(100)-oriented tetragonal Ge2PdSrZn surface (space group No. 119), film 8.5 angstroms in thickness
functional: r²SCAN
remark: doubtful
electronic DOS in a window of about ±0.2 eV centered on the Fermi energy: 0.390 states/eV per atom

orthorhombic GaGeIn2La6 (space group No. 22)
functional: LAK
remark: doubtful: it includes the strain energy of another functional's geometry
mixing energy relative to La3InGa and La3InGe in the Fmmm structure: -3.041 meV atom⁻¹

orthorhombic Ag2CoSc3 (space group No. 65)
functional: HSE06
remark: doubtful: it includes the strain energy of another functional's geometry
E_form: -0.20 eV per atom

tetragonal La4SbSi2 (space group No. 122), Ge_Si, 1 of 8 replaced
functional: PBEsol
substitution energy: -0.41 eV

Hf4SbAs2P (space group P-6m2), Ag substituting for Sb, 1 in 4
functional: PBEsol
substitution energy: 2.06 eV

AgInGa2 (space group P4/mmm), Zn substituting for Ag, 1 in 8
functional: r²SCAN
remark: doubtful
substitution energy: 0.10 eV

monoclinic CaO5TeZn (space group No. 15), Ga_Zn, 1 of 4 replaced
functional: r²SCAN
substitution energy: 0.11 eV

(11-20)-oriented trigonal AlAsGaP surface (space group No. 156), film 3.9 angstroms in thickness
functional: MS2
valence band maximum below the vacuum level: 5.90 eV

Co3Pd2 (space group P63/mmc)
functional: MACE-MPA-0 (machine-learned potential)
Hill shear modulus: 80.88 GPa
Young's modulus (Voigt–Reuss–Hill average): 210.0 GPa
elastic constant C11: 290.8 GPa
elastic constant C12: 135.8 GPa
elastic constant C13: 93.18 GPa
elastic constant C33: 336.8 GPa

Nb3S4 (space group P-3m1), sheet, 2 layers
functional: rVV10
vacuum work function: 5.79 eV

(11-20)-oriented rhombohedral Ba4InZn2 surface (space group No. 166), film 8.6 angstroms in thickness
functional: HISS
electronic DOS in a window of about ±0.2 eV centered on the Fermi energy: 0.713 states/eV per atom

monoclinic Al4GaP4Sb (space group No. 5)
functional: PET-OMAD-S+D3(BJ) (machine-learned potential)
volume: 21.3 Å³/atom

monoclinic AlGa4P2Sb3 (space group No. 8)
functional: r²SCAN
length of lattice vector a: 7.203 Å
unit-cell edge length b: 4.161 Å
c: 17.14 Å

CdHg3Zn2S6 (space group Cm), neutral Cd-on-Zn antisite (site 1 of 2), 36-atom cell, from the pure elements
functional: SevenNet-0+D3(BJ) (machine-learned potential)
formation enthalpy: 0.19 eV

monoclinic ordered MoSe0.5Te1.5 (space group No. 8), 2D form, 1 ML
functional: v2-sregTM
remark: doubtful
valence band maximum below the vacuum level: 5.27 eV

Hg4Zn5CdS6Te4 (space group Cm)
functional: r²SCAN
average distance between Cd and its 4 nearest neighbours: 2.582 Å
average distance between Zn and its 4 nearest neighbours: 2.507 Å

rhombohedral Cr3MgS8V (space group No. 160)
functional: r²SCAN
maximum local spin moment: 2.960 Bohr magnetons

(100)-oriented orthorhombic HfPtZn surface (space group No. 63), film 6.5 angstroms in thickness
functional: SG4
remark: doubtful: it includes the strain energy of another functional's geometry
specific surface energy: 2.12 J m⁻²

(001)-oriented orthorhombic RhTa surface (space group No. 51), film 4.8 angstroms in thickness
functional: r²SCAN
specific surface energy: 2.23 J m⁻²

tetragonal Al4CoCuNiPt (space group No. 107)
functional: MACE-MPA-0 (machine-learned potential)
E_form: -0.60 eV per atom

(100)-oriented monoclinic C4Hf5N surface (space group No. 12), film 9.4 angstroms in thickness
functional: r²SCAN
electronic DOS in a window of about ±0.2 eV centered on the Fermi energy: 0.429 states/eV per atom

tetragonal BaBi4Cl2O6 (space group No. 139), neutral V_O (next to 4 Bi), supercell size: 26 atoms
functional: r²SCAN+D3(BJ)
avg. 1NN radial relaxation around the defect (+ outward, − inward): -0.022 Å
max. displacement of host atoms: 0.296 Å

tetragonal AsNZr2 (space group No. 123)
functional: PBEsol
remark: doubtful: the cell and its end members may not have kept one structure
mixing energy relative to ZrN and ZrAs in the Fm-3m structure: 575.8 meV atom⁻¹

(010)-oriented orthorhombic Al2As3Ga surface (space group No. 31), film 12.1 angstroms in thickness
functional: r²SCAN
specific surface energy: 0.85 J m⁻²

(100)-oriented tetragonal Al5Ni2Ta surface (space group No. 139), film 5.9 angstroms in thickness
functional: SG4
electronic DOS in a window of about ±0.2 eV centered on the Fermi energy: 0.446 states/eV per atom

wadsleyite (Mg2SiO4) (space group Imma), Pt substituting for Si, 1 in 8
functional: HISS
calculated energy gap between occupied and unoccupied states: 3.029 eV
total spin moment ms of the cell: 2 Bohr magnetons
maximum local spin moment: 0.913 Bohr magnetons

Pd3Ni4 (space group R3m)
functional: PBEsol
remark: without LO-TO splitting
maximum zone-center phonon frequency (no LO-TO splitting): 290 cm⁻¹

CrFe2Rh (space group I4/mmm), (100) surface, 3.6 Å film
functional: BLYP+SOC
remark: doubtful: it includes the strain energy of another functional's geometry
specific surface energy: 2.06 J m⁻²

tetragonal AgAu8Zn5 (space group No. 82)
functional: mTASK
electronic DOS in a window of about ±0.4 eV centered on the Fermi energy: 0.250 states/eV per atom

tetragonal NiRh2S4 (space group No. 141)
functional: r²SCAN
electronic DOS in a window of about ±0.4 eV centered on the Fermi energy: 0.597 states/eV per atom

(100)-oriented tetragonal Hf2InRh2 surface (space group No. 127), film 11.3 angstroms in thickness
functional: N12
calculated bandgap energy: 0.00 eV

tetragonal SnTi3 (space group No. 139), vanadium dopant on a titanium site (site 1 of 2), 1 of 27 replaced
functional: HSE06
remark: doubtful: the cells may be in different spin or electronic states, so their differences needn't come from the stated change
electronic DOS in a window of about ±0.4 eV centered on the Fermi energy: 0.517 states/eV per atom